Pd2Te2SeS (P21), neutral S-on-Te antisite (site 1 of 2), 24-atom cell | DFT-r2SCAN | computed energy gap between occupied and unoccupied states: 0.093 eV
rhombohedral YTl2InBr6 (R3), cadmium substituting for thallium (CdTl) (site 2 of 2), 1 of 6 replaced | DSH | computed energy gap between occupied and unoccupied states: 1.916 eV | total spin magnetic moment of the cell: 1 μB | maximum spin magnetic moment on a single atom: 0.382 μB